## α-quartz SiO2(0001) with 9.7 geminal silanols per nm², etch step (*O)2SiF2 + PF5(g) → (*O)SiF3 + *OPF4 (PF5 breaking the Si-O back bond), 1.44 nm² cell
r2SCAN+rVV10 results
remark: this method missed its lab check on barriers
activation energy from the adsorbed state: 2.86 eV
ΔE‡ measured from the separated reactants: 2.40 eV
reverse activation energy: 0.51 eV
overall energy barrier (largest rise from any state to a later one): 2.86 eV